We ran transition-state theory on rev-vdW-DF2//r2SCAN+rVV10 on the reaction C8H10N* + H2 → PhNMe2 + H* at a full inhibitor layer of N,N-dimethylaniline (bound by PhNMe2 → C8H10N* + ½ H2; 1.9 per nm²) on Ru(0001) (clean surface) (surface cell area 1.57 nm², p = 10 Pa) (remark: r2SCAN+rVV10 missed its lab check on layers' densities and losses; a lower path may exist; the loss may only thin the layer; the saddle may be that of another motion) and found that its log₁₀ of the net reaction rate per surface site (s⁻¹) at 150 °C, side reactions ignored is -8.9, its log₁₀ of the net reaction rate per surface site (s⁻¹) at 250 °C, side reactions ignored is -5.3, its log₁₀ of the net reaction rate per surface site (s⁻¹) at 350 °C, side reactions ignored is -2.9 and its log₁₀ of the net reaction rate per surface site (s⁻¹) at 450 °C, side reactions ignored is -1.3.

When the reaction [C2H5O]* + HfCl4 → Cl* + [C2H5O]HfCl3 at a full inhibitor layer of ethanol (bound by EtOH → C2H5O* + ½ H2; 6.7 per nm²), less one molecule per cell, on W(110) (clean surface) (surface cell area 1.48 nm², p = 10 Pa) is calculated with transition-state theory on r2SCAN+rVV10 (remark: not checked against measurements; from a constrained structure, not a true saddle; the reference layer relaxed to a lower form; the top may be a constrained point on the way into the layer; with estimated vibrations), the log10 of the prefactor of the reaction from the adsorbed state in s⁻¹ at 250 °C is 11.3.

When the reaction Hf(NMe2)4 → HfC8H24N4(H)* (in which the surface's O-H bond parts, with what it took from the surface in brackets; Hf(NMe2)4 = tetrakis(dimethylamido)hafnium) at a full inhibitor layer of pinacolborane (bound by HBpin + H* → BC6H12O2* + H2; 3.3 per nm²) on amorphous HfO₂ with 6.7 OH/nm² (surface cell area 1.19 nm², p = 10 Pa) is calculated with transition-state theory on optB88-vdW//r2SCAN+rVV10 (remark: not checked against measurements; a higher saddle may lie on the way; one patch of a glass that a learned potential made; the product can fall back, so it assumes a further step that takes 1 s; with estimated vibrations), the log₁₀ of the net reaction rate per surface site (s⁻¹) at 150 °C, side reactions ignored is -35.4, the log₁₀ of the net reaction rate per surface site (s⁻¹) at 250 °C, side reactions ignored is -32.6 and the log₁₀ of the net reaction rate per surface site (s⁻¹) at 350 °C, side reactions ignored is -30.7.

When the reaction [C7H5O2]* + MoO2Cl2 → Cl* + [C7H5O2]MoO2Cl at a full inhibitor layer of benzoic acid (bound by PhCOOH + OH* → C7H5O2* + H2O; 3.4 per nm²) on amorphous SiO₂ with 4.1 OH/nm² (simulation cell cross-section 1.45 nm²) is calculated with HSE06-D3(BJ)//r2SCAN+rVV10 (remark: not checked against measurements; one patch of a glass that a learned potential made; the slab has a lower form), the E(separated products) − E(separated reactants) is 0.72 eV.

When the reaction Mo(CO)6 → Mo(CO)5* + CO* on bare TiN(100) (1.16 nm² cell) is calculated with RPBE//r2SCAN+rVV10 (remark: r2SCAN+rVV10 missed its lab check on barriers; a higher saddle may lie on the way; an unconfirmed saddle), the Ea from the adsorbed state is 0.46 eV and the transition-state level, with the zero of energy at the separated reactants is 1.27 eV.

When the reaction [C6H6N]* + Si(NCO)4 → NCO* + [C6H6N]Si(NCO)3 at a full inhibitor layer of aniline (bound by aniline → C6H6N* + ½ H2; 5.4 per nm²), less one molecule per cell, on Cu(111) (clean surface) (simulation cell cross-section 1.48 nm²) is calculated with r2SCAN+rVV10 (remark: not checked against measurements; a higher saddle may lie on the way; a lower path may exist; an inhibitor lifts off the surface, over an unknown barrier; an unconfirmed saddle; its electronic state is in doubt; the true top may be higher), the transition-state level, with the zero of energy at the separated reactants is 0.96 eV and the Ea from the adsorbed state is 1.43 eV.